Simulation summary

We ran ωB97X-D3(BJ) on gaseous TeCl(NCO) (name: chloro(isocyanato)tellurium) and found that its d(Te–Cl) is 2.314 Å, its d(Te–N) is 1.993 Å and its Cl–Te–N angle is 98 deg.

We ran r2SCAN+rVV10 on Mo(Ga) in gallium antimonide (GaSb) and found that its Bader charge on Mo for defect charge state q = +1 is 0.59 e and its Bader charge on Mo for defect charge state q = 0 is 0.54 e.

When the 10 O atoms (those within 4 Å of the defect) at an O vacancy (charge +2; the missing O was bonded to 2 In and 1 Ga; nearest metals In at 2.3 Å, In at 2.4 Å, Ga at 2.6 Å, Zn at 3.4 Å and Ga at 3.5 Å) in a-In–Ga–Zn–O with cation ratio In:Ga:Zn = 3:1:2 is calculated with r²SCAN (remark: not checked against measurements; a learned potential made the glass; without the cell's charged background, about 0.2 eV higher per unit of positive charge), the mean initial-state O 1s core-level shift (CLS) in binding energy vs. the same atoms without the defect is 0.17 eV.

We ran PBE0-D3(BJ)//ωB97X-D3(BJ) on the gas-phase dissociation SiMe3(OiPr) → SiMe2(OiPr) + CH3 (remark: not checked against measurements) and found that its BDE(0 K) is 3.82 eV.

When an In atom (neighbours O at 2.02, 2.07, 2.08 and 2.10 Å; nearest metal Zn at 3.20 Å; 4.49 Å from the defect) at an O vacancy holding one H (charge 0; as H on metal; the missing O was bonded to 1 In and 2 Zn; nearest metals Zn at 1.3 Å, Zn at 2.1 Å, In at 2.1 Å, Ga at 3.1 Å and Zn at 3.7 Å) in low-density non-crystalline InGaZnO4 (mass density 5.53 g/cm³) is calculated with HSE06 on r2SCAN geometries (remark: a learned potential made the glass; it may ionize in a larger cell; this form is never the stable one in HSE06), the atomic s spin population ρs in the PAW sphere is 0.004 electrons, the p spin population ρp inside the atom's PAW sphere is 0.001 electrons and the net spin of d character in the atom's projector augmented-wave sphere is 0.000 electrons.

When oxygen vacancy (V_O) close to the interface between amorphous HfO2 and amorphous InGaZn4O7 (2.9 Å into the amorphous InGaZn4O7 from interface 2, total charge +2, reaction: H in the O vacancy + H on a nearby anion → the vacancy + H2) is calculated with r2SCAN + harmonic transition-state theory (remark: one path at one site in one model; the reactants have a lower arrangement; only H's modes are counted; no tunnelling; not checked against measurements), the kH/kD for the forward reaction at 125 °C is 3.3 and the kH/kD for the forward reaction at 400 °C is 2.2.

We ran r2SCAN+rVV10 on the etch step SF6(g) → 3 F (each on 1 Al) + SF3 (near the surface, with no covalent bond to it), where the SF3 is held as a cation (SF6 breaking its S-F bond) on bare aluminum (111) facet (1.10 nm² cell) and found that its ΔZPE_ads (before reaction) is 0 eV and its ΔZPE of reaction (separated reactants → product) is -0.15 eV.

We ran harmonic transition-state theory on r2SCAN+rVV10//rev-vdW-DF2 on the reaction Ru(EtCp)(dmpd)* → Ru(EtCp)* + dmpd* on Ru(0001) precovered with 5.0 H per nm² (1.59 nm² cell, dmpd: 2,4-dimethylpentadienyl) (remark: the same calculation in rev-vdW-DF2 missed its lab check on clean surfaces' barriers; the search may have missed a lower arrangement of the layer; any barrier to entering the layer is left out; DFT didn't follow the whole path; may be too fast, as any rise to the separated fragments isn't counted) and found that its log10 of the probability of reaction per impinging gas molecule at 300 °C, provided the layer does not block it is 0.0.

We ran HSE06 on r2SCAN geometries on an O atom (bonded to 2 In and 1 Zn; to 2 In and 2 Zn without the defect; 2.80 Å from the defect) at an O vacancy holding two H (charge 0; as two H on metals; the missing O was bonded to 1 In, 1 Ga and 2 Zn; nearest metals In at 1.9 Å, Zn at 2.4 Å, Zn at 2.4 Å, Ga at 2.7 Å and Zn at 3.4 Å) in a-In–Ga–Zn–O with cation ratio In:Ga:Zn = 1:1:2 (remark: such values missed their lab check; a learned potential made the glass; includes a lasting rearrangement of the glass) and found that its ¹⁷O quadrupolar coupling constant C_Q is 3.64 MHz.

When an O atom (of a hydroxyl; neighbours Ga at 1.92 Å (which has 4 O), Ga at 2.22 Å (5 O), In at 2.47 Å (4 O); H at 0.969 Å; 0.97 Å from the defect) at interstitial H (charge -1; as a hydroxyl; nearest metals Ga at 2.4 Å, Ga at 2.5 Å, In at 2.7 Å, Ga at 2.8 Å and In at 3.0 Å) in amorphous In-Ga-O with In:Ga = 3:1 is calculated with r²SCAN (remark: such values missed their lab check; a learned potential made the glass; it may ionize in a larger cell; metals trap two of the electrons, and in HSE06 such forms are almost never as stable as charge +1; includes a lasting rearrangement of the glass), the ¹⁷O quadrupolar coupling constant C_Q is -6.42 MHz and the quadrupole asymmetry parameter η is 0.33.

We ran r²SCAN on wurtzite AlN containing 8.33 at.% indium relative to total cations ((0001) film at -3% biaxial strain, one quasi-random Al44In4N48 cell, lowest unconstrained path found for polarization reversal in 48 formula units) (remark: not checked against measurements) and found that its polarization switching barrier is 99.3 meV per formula unit.

We ran r2SCAN+rVV10 on the reaction Si-H* + SiCl4 → Si-Cl* + SiHCl3 on Si(100)-(2×1) with H-Si-Si-H surface dimers (one H per dimer atom) (1.18 nm² cell) and found that its interatomic distance across the newly formed Si–Cl bond in the relaxed product is 2.08 Å.

We ran r²SCAN on a Cl substitutional on Al in PtAl in P213 and found that its relaxation volume V_rel calculated with a supercell of 216 lattice sites is 7.8 Å³, its shortest defect–Pt distance is 2.56 Å, its off-centre displacement of the Cl defect atom from its site is 0.24 Å and its QTAIM charge of the Cl defect atom is -0.42 e.

We ran HSE on N(O) in monoclinic hafnium oxide (on the O site with 3 Hf neighbours at a mean 2.08 Å, net spin 1 μB at charge +2 and 0 μB at charge +1, in a metastable form at charge +1) (remark: it has rearranged away from the named sites; one charge is never the lowest (negative U); the host also self-traps holes; from an extrapolated curve; such barriers missed their lab check, and real ones can be far lower) and found that its ΔEb for hole capture, q = +1 (classical, from potential energy curves along the configuration coordinate) is 0.02 eV.

We ran r2SCAN+rVV10 on bis(tert-butylimido)bis(dimethylamido)molybdenum adsorbed on a full inhibitor layer of pyridine (bound by pyridine → C5H4N* + ½ H2; 4.6 per nm²) on clean (110) surface of molybdenum (1.54 nm² cell) (remark: not checked against measurements) and found that its molecular ΔE_ads (negative for binding) is -0.79 eV.

When the surface reaction CHCHCCHCH_ads → CHCHC_ads + C2H2_ads on NiSi2(111), Si termination is calculated with RPBE//rev-vdW-DF2 (remark: not checked against measurements), the surface reaction energy ΔE, each adsorbate in its own cell is 0.93 eV.